Q: What does BLYP give for a (010)-oriented MgCd5Te6 surface (Cm) (film thickness 20.6 Å)?
A: The electron affinity is 3.8 eV.

Task: estimate the PBEsol+DMFT result for Ti(Nb) in Ba3FeNb2O9 (P-3m1) (1 out of 6).
Answer: largest persistent d-electron local moment in the paramagnet 4.760 Bohr magnetons and largest equal-time local magnetic moment of any d shell 4.784 Bohr magnetons

Task: estimate the LDA result for Cl(As) in chalcopyrite MgSiAs2 (x_Cl = 3.12%) (remark: doubtful: the moment doesn't fit the electron count, so bands are partly filled on this k-mesh).
Answer: total spin magnetic moment of the cell 1.747 Bohr magnetons and max. atomic spin moment m_s 0.173 Bohr magnetons

Q: What does r2SCAN+D3(BJ) give for Pt(i)^0 in Pt5Se8Te2 (P-3m1) (supercell of 45 atoms)?
A: The N(E) within ~0.4 eV of E_F is 0.289 states/eV per atom.